Simulation summary

At the optB88-vdW//rev-vdW-DF2 level, the reaction CH3C(CH2)C(CH3)CH3* → dmbd* + H* on Ru(10-15) (dmbd: 2,3-dimethylbutadiene) (remark: not checked against measurements) shows a reaction energy with each species adsorbed separately of -0.61 eV.
At the r²SCAN+rVV10//rev-vdW-DF2 level, the reaction Mo(C2H5)Cp2Cl* + H* → MoCp2Cl* + C2H6* on Mo(110) (remark: this method puts whole depositions too far uphill) shows a reaction energy with each species adsorbed separately of 0.25 eV.